Calculated properties

Task: estimate the PBEsol ΔSCF on r2SCAN+rVV10 geometries result for an O atom (in ClMoO2; bonded to Mo; accepting an H bond from O; one of 2 alike) of reacted MoO2Cl2 (split into ClMoO2 (on O) and Cl (on Ga)) on amorphous InGaZnO4 with 6.9 OH groups/nm² (areal coverage of 0.86 per square nanometer) (remark: not checked against measurements; one small patch, and a learned potential made the glass; the surface is metastable, as it has a lower form; other products may be lower).
Answer: O 1s XPS chemical shift referenced to the O atom bonded to Mo in the free MoO2Cl2 molecule -2.43 eV